1. ordered MoS0.25Se1.75 [Cm, no. 8], neutral V_Mo (site 4 of 4), vs. pure elements, 24 atoms/cell: r²SCAN (remark: doubtful: it includes the strain energy of another functional's geometry) formation enthalpy 5.1 eV
2. GeC (germanium carbide) [P63/mmc, no. 194], nanosheet, number of layers: 2: LDA IP 5.2 eV
3. SrPb2Sn3O6, nanosheet: PBE0@PBE (remark: doubtful) IP 4.2 eV
4. MnHgSSe [P3m1], (11-20) surface, 4.1 Å film: PBEsol ⟨dNN⟩ 2.375 Å, extent of the slab's atomic coordinates along the surface normal 2.493 Å, smallest interatomic separation 2.297 Å
5. alpha-tin monoxide [P4/nmm, no. 129], nanosheet, 1L: vdW-DF E_vac − E_CBM 2.1 eV [experimental value: SnO (P4/nmm): electron affinity 3.8 eV (printed film about 4 nm thick, UPS)]
6. Ce2ZrO6 [P-3m1], (10-10) surface, 13.0 Å film: PET-OMat-S (machine-learned potential) specific surface energy 1.2 J/m²
7. ordered Mg0.6Zn0.4O [C2/m, no. 12], neutral V_O (next to 3 Mg and 3 Zn), vs. pure elements, 30 atoms/cell: PBE formation enthalpy 4.8 eV
8. FeCo [Cmmm, no. 65], (010) surface, t_film = 4.0 Å: PBE ⟨dNN⟩ 2.388 Å, extent of the slab's atomic coordinates along the surface normal 2.054 Å, smallest interatomic separation 2.326 Å
9. ordered Hf0.5Zr0.5Si0.5Ge0.5O4 [I-4m2, no. 119]: PBE0@PBE calculated band gap 7.4 eV
10. ordered Ta0.25Nb0.75As0.25P0.75 [Pmm2, no. 25], neutral V_Nb (next to 4 As and 2 P), vs. pure elements, 32 atoms/cell: PBE formation enthalpy 3.6 eV
11. LaRu3SiGe [P63/mmc, no. 194]: PBEsol average volume per atom 17 Å^3/atom
12. HgZn2S2Se [Imm2], (100) surface, 3.9 Å film: PET-OMAD-S (machine-learned potential) specific surface energy 0.3 J/m²
13. rocksalt hafnium nitride, Se_N, site fraction 1/16: SevenNet-0 (machine-learned potential) energy of substitution 4.2 eV
14. rhombohedral bismuth, (0001) surface, t_film = 15.5 Å: PBE (remark: doubtful: it includes the strain energy of another functional's geometry) specific surface energy 0.2 J/m² [experimental value: Bi (phase not stated): mean surface energy 0.55 J/m² (523 K)]
15. ordered TiPtGe0.5Si0.5 [R3m, no. 160], (11-20) surface, t_film = 6.2 Å: PET-OMat-S (machine-learned potential) specific surface energy 1.9 J/m²
16. TiGe3O8 [P3m1]: WC calculated band gap 2.6 eV